Simulation summary

Task: estimate the DD-PBE0 result for oxygen vacancy containing two hydrogen atoms, low-density amorphous InGaZnO₄, 5.53 g/cc (remark: a learned potential made the glass; not checked against measurements).
Answer: standard deviation over sites of the reaction energy per H of filling the vacancy from H2 gas (charge 0 when empty and 0 when filled, Fermi level at the conduction band minimum) 0.34 eV and standard deviation over sites of the reaction energy per H of filling the vacancy from H2 gas (charge +2 when empty and 0 when filled, Fermi level at the conduction band minimum) 0.39 eV